Calculated properties

## Ti₃MoAl₈ (Imm2, orthorhombic)
PET-OMat-S (machine-learned potential) results
G_VRH: 62.28 GPa
Hill Young's modulus E_H: 157.7 GPa
Poisson's ratio (Voigt–Reuss–Hill average): 0.266

## GaAsP₂ (Cm, monoclinic)
PET-OMat-S+D3(BJ) (machine-learned potential) results
G_VRH: 40.54 GPa
Hill Young's modulus E_H: 97.68 GPa
Poisson's ratio (Voigt–Reuss–Hill average): 0.205

## TaMoN₂ (P-3m1, trigonal)
SevenNet-l3i5 (machine-learned potential) results
G_VRH: 78.89 GPa
Hill Young's modulus E_H: 213.1 GPa
second-order elastic constant C11: 380.6 GPa
second-order elastic constant C12: 231.5 GPa
second-order elastic constant C13: 111.3 GPa
second-order elastic constant C33: 468.9 GPa

## LiSbTiSnO₆ (R3, rhombohedral)
MACE-MPA-0 (machine-learned potential) results
G_VRH: 37.47 GPa
Hill Young's modulus E_H: 98.54 GPa
second-order elastic constant C11: 149.2 GPa
second-order elastic constant C12: 82.74 GPa
second-order elastic constant C13: 42.79 GPa
second-order elastic constant C33: 164.7 GPa

## SnGeCSi2 (Cm)
MACE-MPA-0 (machine-learned potential) results
G_VRH: 28.38 GPa
Hill Young's modulus E_H: 75.23 GPa
maximum zone-centre phonon frequency ω_max of the modelled cell: 623.6 cm^-1
Poisson's ratio (Voigt–Reuss–Hill average): 0.325
v_L (polycrystal): 4.842 km s⁻¹
transverse wave speed c_T in a polycrystalline solid: 2.464 km s⁻¹

## HfGeSi4N8 (P1)
PET-MAD-S 1.6 (machine-learned potential) results
G_VRH: 92.69 GPa
Hill Young's modulus E_H: 242.2 GPa
maximum zone-centre phonon frequency ω_max of the modelled cell: 978.8 cm^-1
mixing enthalpy with respect to Cc GeSi₂N₄ and Cc HfSi₂N₄: 58.16 meV atom⁻¹

## Pb₂Cd₃HgSe₂Te₄ (Cm, monoclinic)
PET-MAD-S 1.6 (machine-learned potential) results
G_VRH: 11.94 GPa
Hill Young's modulus E_H: 31.75 GPa
maximum zone-centre phonon frequency ω_max of the modelled cell: 185.7 cm^-1
mixing enthalpy with respect to Cm PbCd₂SeTe₂ and Cm PbHg₂SeTe₂: -3.291 meV atom⁻¹
Poisson's ratio (Voigt–Reuss–Hill average): 0.330
v_L (polycrystal): 2.651 km s⁻¹

## PbSnSSe (R3m, rhombohedral)
PET-OMat-S (machine-learned potential) results
G_VRH: 13.88 GPa
Hill Young's modulus E_H: 37.00 GPa
second-order elastic constant C11: 67.54 GPa
second-order elastic constant C12: 26.43 GPa
second-order elastic constant C13: 27.90 GPa
second-order elastic constant C33: 41.57 GPa

## ScTaB₂ (Pmn2₁, orthorhombic)
PET-OMat-S (machine-learned potential) results
G_VRH: 160.9 GPa
Hill Young's modulus E_H: 374.5 GPa

## InGa₄AsP₄ (I-4, tetragonal)
PET-OMat-S+D3(BJ) (machine-learned potential) results
G_VRH: 42.30 GPa
Hill Young's modulus E_H: 106.8 GPa
second-order elastic constant C11: 122.1 GPa
second-order elastic constant C12: 46.17 GPa
second-order elastic constant C13: 56.42 GPa
second-order elastic constant C33: 112.8 GPa

## Sn₄TeSe₃ (Pm-3m, cubic)
GGA-PBE results
remark: doubtful
G_VRH: 27.76 GPa
Hill Young's modulus E_H: 69.74 GPa
Poisson's ratio (Voigt–Reuss–Hill average): 0.256
v_L (polycrystal): 3.759 km s⁻¹
transverse wave speed c_T in a polycrystalline solid: 2.153 km s⁻¹
Θ_D (elastic): 231.6 K

## Ba2SrCaTi4O12 (I4/mmm)
MACE-MPA-0 (machine-learned potential) results
G_VRH: 98.48 GPa
Hill Young's modulus E_H: 248.5 GPa
maximum zone-centre phonon frequency ω_max of the modelled cell: 731.5 cm^-1
Poisson's ratio (Voigt–Reuss–Hill average): 0.262
v_L (polycrystal): 7.663 km s⁻¹
transverse wave speed c_T in a polycrystalline solid: 4.353 km s⁻¹